K3LaAs2 (Ibam), (110) surface; DFT-r2SCAN; γ_surf: 0.3 J m-2
tetragonal Zr6Pd2Au (I4/mmm, #139), (001) face; DFT-r2SCAN; WF: 4.7 eV
trigonal CuMg30GaV16O72 (P3, #143); DFT-HSE06; theoretical band gap: 2.1 eV
rhombohedral Mg4Ti3N6 (R-3m, #166), (0001) face; RPBE; RPBE E_ads(H2O, molecular): -0.25 eV